Computed values

Within PBEsol, rock-salt NbC (Fm-3m) is found to have a formation energy of -0.64 eV atom⁻¹. When it is measured, the formation enthalpy is -33.2 kcal/mol (298 K).